{"formula": "ZrVP", "sg": "#62", "case": "structure optimized with r2SCAN, axes chosen so that c > a > b", "xc": "r²SCAN+SOC", "specific Sharvin conductance, (111) plane [×10¹⁵ S/m²]": 0.320}
{"formula": "slab model of the orthorhombic Pca21 Hf0.5Zr0.5O2 (110) surface (free-standing, 8 cation layers)", "case": "[001] polar axis, Hf and Zr on alternating atomic planes, H2O adsorbed on both surfaces at 5 per 37 Å² each", "xc": "r²SCAN+rVV10", "remark": "not checked against measurements; some molecules are loosely bound and turn easily; sensitive to the arrangement of H; the k-mesh can miss a band edge", "EA (bulk band edge, mean of both faces) [eV]": 1.17}
{"formula": "P42/mnm SnO2 containing 5.7×10²⁰ Ta atoms/cm³ in place of 2.08% of the Sn atoms", "case": "periodically repeated neutral dopants, lattice constants fixed at the undoped r2SCAN values, no SOC", "xc": "DFT-r2SCAN", "remark": "the same calculation in HSE06 missed its lab check", "optical band gap widening of the undoped host with the same number of electrons in the rigid-band model [eV]": 1.027, "optical effective mass of the undoped host in the rigid-band approximation at the same electron concentration [mₑ]": 0.344, "unscreened ħω_p (undoped host, rigid bands, same electron concentration) [eV]": 1.52}
{"formula": "antiparallel HfS2 homobilayer with the stacking sequence AbC AcB", "case": "εxx = εyy = +2%, atomic planes listed from the bottom, A/B/C for anions and a/b/c for cations", "xc": "rev-vdW-DF2 in Quantum ESPRESSO on VASP's geometries", "remark": "not checked against measurements", "electrostatic potential difference (vacuum above minus vacuum below) [mV]": 25.6}
{"formula": "In", "sg": "I4/mmm", "case": "body-centred tetragonal structure, in tension along [100], other stresses relaxed", "xc": "RPBE", "remark": "in r2SCAN the structure is unstable, or nearly so, even before it's strained; so low a stress is rough, and there may be a later peak", "true stress at 1% elongation [GPa]": 0.06, "true stress at 2.5% elongation [GPa]": 0.21, "true stress at 5% elongation [GPa]": 0.43, "true stress at 7.5% elongation [GPa]": 0.60, "true stress at 8.8% elongation [GPa]": 0.64, "true stress at 9.3% elongation [GPa]": 0.64}
{"formula": "Eu-substituted polar orthorhombic HfO2 with Eu on 12.5% of cation sites and 3.12% of the O sites vacant to compensate it", "case": "zero stress, single Hf28Eu4O62 SQS, single domain, axis 1 ∥ long axis, axis 3 ∥ P (fluorite reference)", "xc": "DFT (LDA)", "remark": "not checked against measurements", "piezoelectric modulus e33 [C m⁻²]": -0.92, "piezoelectric modulus e31 [C m⁻²]": 0.03, "piezoelectric modulus e32 [C m⁻²]": -1.01, "piezoelectric modulus e15 [C m⁻²]": 0.31, "piezoelectric modulus e24 [C m⁻²]": 0.78}
{"formula": "oxygen vacancy in a stack of (010)-oriented monoclinic HfO2 between two Mo(110) electrodes", "case": "in the m-HfO2 dielectric, 9.6 Å from the terminating plane of the electrode at interface 2, first shell of 3 Hf, density per area 9.4×10¹³ cm⁻²", "xc": "DFT-HSE06", "remark": "one site in one model", "charge state q(EF = EF,electrode) [e]": 0.00, "Bader electron transfer from the defect to the electrode": 0.00, "closest Hf-Hf approach across the vacancy [Å]": 3.29}
{"formula": "clean (110) facet of W", "case": "tris(cyclopentadienyl)lanthanum adsorbed, 1.13 nm² supercell", "xc": "r²SCAN+rVV10", "remark": "crowded by its periodic images; the adsorbed molecule has a nearly broken bond", "change in the surface-normal dipole moment per cell on adsorption, positive if its positive end is on the vacuum side [e Å]": 0.71, "adsorption-induced change in work function, ΔW [eV]": -1.14, "ΔE_ZPE of adsorption [eV]": -0.14, "harmonic ΔS of adsorption at 250 °C and 1 bar [J/(mol K)]": -223}
{"formula": "non-crystalline SiO2 with 1 mol of OH per 6 mol of Si (simulation cell Si36O75H6)", "case": "one He atom, diffusion bottleneck of a single cell, in an Si9O9 ring, centered 2.05 Å from the closest atom of the guest-free glass, closest contact d(He–O) = 2.33 Å", "xc": "rev-vdW-DF2 on r²SCAN+rVV10 geometries", "remark": "not checked against measurements; the glass is a bond-switching model", "ETS − E_gas for permeation (TS: highest point of the easiest path through the glass, gas: free-gas reference state) [eV]": 0.32, "diffusion activation energy ED (maximum along the most favourable pathway through the glass, measured from the most stable site) [eV]": 0.38}
{"formula": "hydroxylated α-Al2O3(0001), with 15.3 bridging OH per nm²", "case": "reaction O-H* + SiMe3(NEt2) → O-SiMe3* + HNEt2 (first ligand exchange), 1.37 nm² cell", "xc": "RPBE//r²SCAN+rVV10", "remark": "not checked against measurements", "adsorption energy of the reactant before it reacts (negative values mean binding) [eV]": 0.54, "E(separated products) − E(separated reactants) [eV]": 0.21, "reaction energy for the lowest-energy site found, between separated reactants and separated products [eV]": 0.09, "reaction energy to the adsorbed product state, referenced to the separated reactants, before desorption [eV]": 0.55, "desorption energy of the gaseous product [eV]": -0.35}
{"formula": "yttrium-doped wurtzite Al0.83Sc0.17N (16.7% of cation sites)", "case": "stress-free, Al32Sc8Y8N48 SQS supercell, one configuration", "xc": "DFT-HSE06", "c-axis longitudinal speed of sound under open-circuit conditions [km/s]": 8.43}
{"formula": "the gas-phase reaction Ta(vinyl)F4 → TaHF4 + C2H2", "xc": "r²SCAN-D4//PBE0-D3(BJ)", "remark": "not checked against measurements; the saddle lies below the separated products", "ΔH‡ (298 K), one step [kJ/mol]": 203.8}
{"formula": "formation of neutral [WO2(OH)2(H2O)2] and H⁺ from the [WO2(OH)(H2O)3]⁺ cation in water", "xc": "PBE0-D3(BJ)/SMD//B3LYP-D4 with 12 explicit outer waters", "remark": "the same calculation in ωB97M-V/SMD missed its lab check; the method's mean absolute error on like measurements is 2.2 log units", "pKa value at 25 °C": 1.1}
{"formula": "O-transfer step from adsorbed CH3O to the Ir(111) surface, CH3O* → CH3* + O*", "xc": "optB88-vdW//rev-vdW-DF2", "remark": "the same calculation in rev-vdW-DF2 missed its lab check", "ETS − EIS, with the adsorbed reactant as initial state [eV]": 1.37}
{"formula": "amorphous Ga-Zn-O with Ga:Zn = 1:2", "case": "Ga atom (bonded to 4 O; 3.92 Å from the defect) at an O vacancy holding one H (charge -1; as H on metal; the missing O was bonded to 4 Zn; nearest metals Zn at 1.6 Å, Zn at 1.8 Å, Zn at 1.9 Å, Zn at 2.1 Å and Zn at 2.9 Å)", "xc": "DFT-r2SCAN", "remark": "not checked against measurements; a learned potential made the glass; it may ionize in a larger cell; metals trap two of the electrons, and in HSE06 such forms are almost never as stable as charge +1; without the cell's charged background, about 0.2 eV higher per unit of positive charge; with the core hole its sign may differ", "initial-state Ga 1s binding energy relative to the average for gallium in the defect-free film [eV]": -0.14, "initial-state chemical shift of the Ga 1s XPS binding energy from the same atom's defect-free value [eV]": 0.45}
{"formula": "the gas-phase reaction Cu(nacnac)(SMe2) → Cu(nacnac) + Me2S", "case": "nacnac: N,N'-dimethyl-2,4-pentanediiminato", "xc": "PBE0-D3(BJ)", "Cu-L bond length in the reactant (L = leaving ligand, bound through S) [Å]": 2.146, "total bond order to the leaving ligand (Wiberg-Mayer analysis)": 0.37, "k_rel (relaxed force constant) of the bond undergoing dissociation [N/m]": 121, "Σq_Bader over the atoms of the leaving ligand, reactant state [e]": 0.06, "electronic bond dissociation energy without fragment relaxation [kJ/mol]": 130}
{"formula": "missing O atom near the interface of amorphous Al2O3 with amorphous SiO2", "case": "5.2 Å into the amorphous Al2O3 from interface 1, site bonded to 4 Al, EF at the VBM of amorphous Al2O3, vs. O2 molecules", "xc": "DFT-r2SCAN", "remark": "one site in one model; not checked against measurements", "ΔEf, charge state 0 [eV]": 7.08, "ΔEf, charge state -1 [eV]": 11.49}
{"formula": "CaF2", "sg": "#225", "case": "Y_Ca defect, ground-state structure at each charge state q", "xc": "DFT-HSE06", "remark": "not checked against measurements", "change in charged-state formation energy at EF = VBM, q = +1, hydrostatic ΔV/V = -1.5% [meV]": -3, "change in charged-state formation energy at EF = VBM, q = +1, hydrostatic ΔV/V = +1.5% [meV]": 4, "E_form(ε_biax = -2%) − E_form(ε_biax = 0), (001) plane, q = +1, EF = EV [meV]": 60, "E_form(ε_biax = +2%) − E_form(ε_biax = 0), (001) plane, q = +1, EF = EV [meV]": 124, "strain-induced shift in formation energy for charge state q = +1 with EF at the valence band maximum, uniaxial stress along [110], ε = -1% [meV]": 6, "strain-induced shift in formation energy for charge state q = +1 with EF at the valence band maximum, uniaxial stress along [110], ε = +1% [meV]": 15}
{"formula": "zincblende AlAs", "sg": "#216", "case": "N_As defect, 1 × 10²⁰ neutral defects per cubic centimeter", "xc": "r²SCAN + T-matrix and Boltzmann transport", "remark": "this method missed its lab check", "phonon thermal conductivity at 300 K with mean free paths limited to 20 nm by boundary scattering [W m-1 K-1]": 6.86, "phonon thermal conductivity at 300 K with mean free paths limited to 100 nm by boundary scattering [W m-1 K-1]": 15.1, "phonon thermal conductivity at 300 K with mean free paths limited to 1000 nm by boundary scattering [W m-1 K-1]": 31.0}
{"formula": "alpha-quartz SiO2", "case": "Be_Si defect, ground-state structure at each charge state q", "xc": "DD-r²SCAN", "remark": "not checked against measurements", "P_min (q = -2, EF at VBM), lowest principal value of the elastic dipole tensor Pij (P > 0 for expansion) [eV]": -2.7, "intermediate principal value of the elastic dipole tensor (positive = expansive) for charge state -2, Fermi level at the VBM [eV]": -0.2, "largest principal value of the elastic dipole tensor in charge state -2 with the Fermi level at the VBM (positive for lattice expansion) [eV]": 0.5}
{"formula": "H-covered Si(110)", "case": "reaction AsH3(g) + H* → AsH2* + H2(g) (exchange with a surface group; the two bonds swap partners) at a surface Si atom, 1.25 nm² cell", "xc": "transition-state theory on HSE06-D3(BJ)//r²SCAN+rVV10", "remark": "not checked against measurements", "lg(r/s⁻¹) per free surface site, gas → TS, 1 Torr, 400 °C": -11.0, "lg(r/s⁻¹) per free surface site, gas → TS, 1 Torr, 600 °C": -7.7, "lg(r/s⁻¹) per free surface site, gas → TS, 1 Torr, 800 °C": -5.6, "lg(r/s⁻¹) per free surface site, gas → TS, 1 Torr, 1000 °C": -4.1, "log10[k(400 °C)/s⁻¹], starting from the adsorbed state": -3.0}
{"formula": "wurtzite-phase AlN(0001) film with top and bottom NbN(110) electrodes shorted together", "case": "tFE = 8 cation layers, B1-NbN strained to the FE lattice, abrupt monodomain model, layer 1 at the interface P points away from", "xc": "r²SCAN+rVV10", "remark": "not checked against measurements", "mean Bader charge per cation in cation plane 7 [e]": 2.40, "mean Bader charge per cation in cation plane 8 [e]": 2.24}
{"formula": "amorphous InGaZnO4 generated with a cooling rate of 270 K/ps", "case": "Zn atom (neighbours O at 1.79, 1.84 and 2.07 Å; nearest metal In at 2.94 Å; 2.11 Å from the defect) at an O vacancy (charge +2; the missing O was bonded to 1 In, 1 Ga and 1 Zn; nearest metals Zn at 2.1 Å, In at 2.5 Å, Ga at 3.0 Å, Ga at 3.1 Å and Ga at 3.5 Å)", "xc": "DFT-r2SCAN", "remark": "such values missed their lab check; a learned potential made the glass; the sign means little, as η is near 1", "QCC C_Q for Zn-67 [MHz]": -50.7, "η (EFG)": 0.94}
{"formula": "slab model of the orthorhombic Pca21 Hf0.5Zr0.5O2 (100) surface (free-standing, 6 cation layers)", "case": "polar axis c, Hf and Zr in alternate planes, 1×2 cell, bare, doped with 2 La for Hf and 1 O vacancy per 51 Å² cell, dopants in the middle layers", "xc": "r²SCAN+rVV10", "remark": "not checked against measurements; the doped film is only metastable", "E_sol (from h-La2O3, releasing m-HfO2) [eV per La]": 0.898}